DFT results

formula; symmetry; method; logarithmic volume derivative of the magnetic moment; K [GPa]
orthorhombic Cu₃Pt₃Ni₂; No. 71; DFT (r2SCAN); 1.26; 209